| Crystal | Space group | System | Method | Result |
|---|---|---|---|---|
| ScCu5 | P6/mmm | Pd substituting for Cu (6-fold site), 3.33% Pd | r2SCAN+D3(BJ)-ATM | density of states within about 0.4 eV of the Fermi level 0.518 states/eV per atom |
| rhombohedral NiBiF6 | R-3 | lead substitutional on bismuth, 1/4 substitution | LDA | density of states within about 0.4 eV of the Fermi level 0.425 states/eV per atom; spin polarisation near the Fermi level -11.87 %; largest spin moment on one atom 1.088 μB |
| tetragonal NiPt2Cr | P4/mmm | cobalt substitutional on chromium, 1/8 substitution | GAM | density of states within about 0.4 eV of the Fermi level 1.319 states/eV per atom; spin polarisation near the Fermi level 14.23 %; net spin moment of the cell 29.56 μB; largest spin moment on one atom 3.011 μB |
| Hf10VSnSb4 | C2 | Bi substituting for Sb, 1 in 8 | BEEF-vdW | density of states within about 0.4 eV of the Fermi level 0.825 states/eV per atom |
| monoclinic RuNb2Ta2 | C2/m | - | PBEsol | density of states within about 0.4 eV of the Fermi level 0.624 states/eV per atom; energy of mixing from Nb4Ru and Ta4Ru in the R-3m structure -39.31 meV/atom |
| monoclinic TiTa5C5Si | Cm | oxygen substitutional on carbon (site 4 of 5), with 20% oxygen | PBEsol | density of states within about 0.4 eV of the Fermi level 0.363 states/eV per atom |
| tetragonal CuPd4 | I4/mmm | silver substitutional on copper, 1/5 substitution | mBEEF | density of states within about 0.4 eV of the Fermi level 1.352 states/eV per atom |
| trigonal Ga3NiSc3Si2 | P31m | neutral nickel-on-silicon antisite, cell size N_atoms = 27 | HSE06 | density of states within about 0.4 eV of the Fermi level 0.293 states/eV per atom |
| tetragonal Au2MgCaBa | I-4m2 | - | HISS | density of states within about 0.4 eV of the Fermi level 0.509 states/eV per atom |
| monoclinic Cu3Si (tricopper silicide) | C2/m | bismuth substitutional on silicon, 1/8 substitution | HSE06 | density of states within about 0.4 eV of the Fermi level 0.249 states/eV per atom |
| Ca2Zn3In | Cm | Hg substituting for In, 1 in 4 | r2SCAN+SOC | density of states within about 0.4 eV of the Fermi level 0.458 states/eV per atom |
| trigonal NbTa4CN4 | P3m1 | - | TPSS | density of states within about 0.4 eV of the Fermi level 0.320 states/eV per atom |
| cubic NiIrY2 | Fm-3m | zirconium substitutional on yttrium, 1/16 substitution | r2SCAN+rVV10+SOC | density of states within about 0.4 eV of the Fermi level 0.554 states/eV per atom |
| orthorhombic Ta2Si (ditantalum silicide) | Pnma | - | BLYP | density of states within about 0.4 eV of the Fermi level 0.368 states/eV per atom |
| rhombohedral Co3FeSc2 | R-3m | hafnium substitutional on scandium, 1/8 substitution | r2SCAN+rVV10 | density of states within about 0.4 eV of the Fermi level 0.690 states/eV per atom; spin polarisation near the Fermi level -38.72 %; net spin moment of the cell 19.74 μB; largest spin moment on one atom 2.582 μB |
| RhCu2Al4 | Cmmm | Ag substituting for Cu, 1 in 8 | r²SCAN | density of states within about 0.4 eV of the Fermi level 0.218 states/eV per atom |
| famatinite-type Cu3SbSe4 | - | cobalt substitutional on antimony, 1/4 substitution | r²SCAN | density of states within about 0.4 eV of the Fermi level 0.467 states/eV per atom; spin polarisation near the Fermi level 2.01 %; net spin moment of the cell 1.446 μB; largest spin moment on one atom 2.080 μB |
| rhombohedral Cu4AgCo2 | R3m | gold substitutional on cobalt (site 1 of 2), with 12.5% gold | r²SCAN | density of states within about 0.4 eV of the Fermi level 0.489 states/eV per atom; spin polarisation near the Fermi level -45.29 %; net spin moment of the cell 13.22 μB; largest spin moment on one atom 1.959 μB |
| hexagonal ZnTi3N | P63/mmc | arsenic substitutional on nitrogen, 1/6 substitution | TASK | density of states within about 0.4 eV of the Fermi level 0.458 states/eV per atom |
| trigonal Ag7Au2 | P-31m | nickel substitutional on gold, with 25% nickel | HSEsol | density of states within about 0.4 eV of the Fermi level 0.254 states/eV per atom |
| rhombohedral Ag4GeSb3Te8 | R-3m | selenium substitutional on tellurium (next to 3 Ag and 3 Sb), with 12.5% selenium | LDA | density of states within about 0.4 eV of the Fermi level 0.308 states/eV per atom |
| Sc3Ni8In | R3m | Mg substituting for In, 1 in 4 | HSE06 | density of states within about 0.4 eV of the Fermi level 0.541 states/eV per atom |
| orthorhombic CdLaMg | Cmcm | - | BLYP | density of states within about 0.4 eV of the Fermi level 0.757 states/eV per atom |
| orthorhombic Sn5Nb | Pmma | - | r²SCAN | density of states within about 0.4 eV of the Fermi level 0.431 states/eV per atom |